With r2SCAN molecular dynamics, we obtain for the recoil ejection of SiF from the surface of H-passivated Si(111) (initially one H per top-layer Si) with HF added at a coverage of 0.9 nm⁻² (COM kick to SiF along the outward normal, E_recoil = 9.024 eV, 3 Si-Si bonds to slab, group's Si at depth 1.63 Å from topmost atom, A_cell = 1.15 nm², T = 0 K, one run) a vertical displacement of SiF at 121.26 fs of 3.50 angstrom.

With ωB97M-V/SMD//B3LYP-D4, we obtain for aqueous GeH(SiH3)2-SiH3 (before any attack on the bond shown by the dash) a Ge-Si Wiberg bond order (bond to the leaving group) of 0.99, an IAO partial charge of the central Ge of -0.13 e, an IAO-derived partial atomic charge on the Si being displaced of 0.45 e, a HOMO level of -9.609 eV and an ε_LUMO (orbital may be diffuse) of 1.008 eV.